Simulation summary

crystal	symmetry	functional	result
Ac2OsO6	P21/c	DFT-HSE06	magnitude of the largest Os magnetic moment within atomic spheres 0.86 μ_B; magnitude of the largest O magnetic moment within atomic spheres 0.11 μ_B
C16H14N2O3S	No. 2	r2SCAN+rVV10	2p orbital population per N atom (occupied states) 3.9; DOS-weighted average of E − E_VBM over occupied N 2p states -4.71 eV; 3p orbital population per S atom (occupied states) 1.4; DOS-weighted average of E − E_VBM over occupied S 3p states -7.86 eV